Calculated properties

| compound | space group | case | theory | remark | result |
|---|---|---|---|---|---|
| HgPH3 | P2_1/m, no. 11 | - | r2SCAN+rVV10 | - | strong optical absorption onset E_onset at 10 μm⁻¹ 2.644 eV; reflectance R at λ = 589 nm 19.37 %; n(589 nm) 2.572; Im(ñ) at 589 nm 0.000; n(193 nm) 1.353; Im(ñ) at 193 nm 0.922 |
| intermetallic La4YSn3 | I4/mcm, no. 140 | (101) facet, thickness t = 13.9 Å | vdW-DF | - | N(E) within ~0.2 eV of EF 1.221 states/eV per atom |
| ordered Sn0.5Si1.5S3 | R3, no. 146 | - | r2SCAN+rVV10 | doubtful: the cell and its end members may not have kept one structure | enthalpy of mixing ΔH_mix from the R-3 end members Si2S3 and Sn2S3 -70.69 meV/atom |
| B2 ScCo | - | Hf_Sc center, site fraction 1/16 | r2SCAN+rVV10 | - | ΔE_sub -0.51 eV |
| GaAl6N3P4 | R3m | neutral Ga-on-Al antisite (site 5 of 6), 42-atom cell, from the pure elements | MACE-MPA-0 (machine-learned potential) | - | defect formation energy 0.44 eV |
| BeCdSSe | P3m1, no. 156 | - | mBEEF | - | calculated widest DOS gap near the Fermi level EF 1.782 eV; calculated electronic gap between occupied and empty levels 1.782 eV |
| lanthanum tin germanide (La5Sn2Ge) | Pbam, no. 55 | (010) facet, thickness t = 12.7 Å | DFT-PBEsol | - | specific surface energy 0.93 J/m2 |
| SrPtTeO6 | P312 | (11-20) surface, 10.5 Å film | DFT (LDA) | - | electron affinity (EA) 5.48 eV |
| cesium potassium palladium hydride (CsKPdH4) | I-4m2, no. 119 | - | r2SCAN+D3(BJ)-ATM | doubtful | harmonic average of the effective mass of holes over crystal directions 8.579 m_0 |
| In2Al5P4As3 | R3m, no. 160 | V_As (q = 0) center (site 1 of 3), 42-atom simulation cell | DFT (LDA) | doubtful | net spin magnetization integrated over the cell 0.480 μ_B; largest on-site spin moment 0.045 μ_B |
| calcium zirconium vanadium oxide (CaZrV2O8) | I-4m2, no. 119 | Ti_V center (site 1 of 2), site fraction 1/6 | DFT-r2SCAN | - | length of lattice vector a 7.014 Å; c 6.196 Å; avg. dopant–NN distance (4 neighbors) 1.807 Å; change in average atomic volume 0.962 % |
| tantalum cobalt aluminum antimonide (Ta2Co2AlSb) | I-42d, no. 122 | (110) facet, thickness t = 10.2 Å | DFT-HSE06 | doubtful: it includes the strain energy of another functional's geometry | specific surface energy 2.60 J/m2 |